Calculations on thermal ALD of Rh on Rh(111) from Rh(cod)Cp, then H2O (doses: 10 Pa for 2 s then 100 Pa for 10 s, with 5 s purges, cod: 1,5-cyclooctadiene) with a mean-field microkinetic model on r²SCAN+rVV10//rev-vdW-DF2 (worse than guessing on published processes) (remark: this model missed its lab check; the model has no sink for the precursor's carbon, so any that stays limits growth; the slab's lower magnetic state isn't used; self-limited growth) yield a net Rh growth per cycle (400 °C) of 1.4 atoms/nm².
With a mean-field microkinetic model on r²SCAN+rVV10//rev-vdW-DF2 (worse than guessing on published processes), we obtain for thermal atomic layer deposition of RhSi from cyclopentadienylbis(ethylene)rhodium(I) and then SiH3N(CH3)2 on the silicon-terminated RhSi(011) surface (MnP structure, b < a < c) (doses: 10 Pa for 2 s then 100 Pa for 10 s, with 5 s purges) (remark: this model missed its lab check; the model has no sink for the precursor's carbon, so any that stays limits growth; self-limited growth, with solid C favoured) a net Rh growth per cycle (400 °C) of 1.2 atoms/nm² and a net Si growth per cycle (400 °C) of 1.6 atoms/nm².